an O vacancy with added N near the interface of amorphous SiO2 on amorphous InGaZnO4 (model 2), 1.2 Å into the amorphous InGaZnO4 from interface 1 | r2SCAN meta-GGA (remark: one site in one model; the defect moves or rebonds away from this site; a nearby site is lower; a lower state of another sort isn't counted; a lower structure may be missing; its depth differs with its charge; not checked against measurements) | binding energy of N relative to a free N atom (positive if bound), charge state +2 before and after binding: 2.42 eV